{"compound": "Mg3InB", "space_group": "Pm-3m", "method": "r2SCAN meta-GGA", "ρ [g/cm³]": 3.35, "energy relative to competing phases [meV/atom]": 280, "E_coh per atom [eV/atom]": 2.60, "Fermi-level density of states [per eV per atom]": 0.37}